Calculated properties

DFT (r2SCAN) run on Re diffusion along the coincidence-site-lattice interface between Ru(0001) and Ti-terminated TiN(111), 16:13 surface unit cells, twist angle 13.9°, in-plane strain in TiN of 0.3% and 0.3% (remark: this method missed its lab check; an idealized interface) finished: Em of the Re–vacancy complex on Ru sites, ∥ [2-1-10] = 2.82 eV, Em of the Re–vacancy complex on Ru sites, ∥ [01-10] = 2.82 eV